{"compound": "monoclinic CrLiF4", "space_group": "#10", "method": "DFT (PBEsol)", "unit cell dimension a [angstrom]": 4.656, "cell parameter along the b axis [angstrom]": 2.972, "unit-cell parameter c [angstrom]": 4.668, "mass per unit volume [g/cm³]": 3.479, "average nearest-neighbor distance [angstrom]": 1.910, "average distance d_avg from Li to the 6 nearest atoms [angstrom]": 2.042}
{"compound": "orthorhombic silicon diselenide", "space_group": "#72", "system": "neutral Se monovacancy (V(Se)), biaxially strained by +1.5% in the (100) plane, supercell of 36 atoms, selenium-rich", "method": "rev-vdW-DF2", "defect formation enthalpy ΔH_f [eV]": 2.08}